formula; symmetry; functional; result
Sc2Ga2Al; Fdd2; r2SCAN; "elastic constant C44 58.3 GPa; elastic constant C55 62.3 GPa; elastic constant C66 45.9 GPa"
TlMnAsI6; P312; r²SCAN+U+rVV10; "mean net atomic charge of Tl from Bader analysis 0.61 e; mean net atomic charge of Mn from Bader analysis 1.21 e; mean net atomic charge of As from Bader analysis 0.67 e; mean net atomic charge of I from Bader analysis -0.42 e"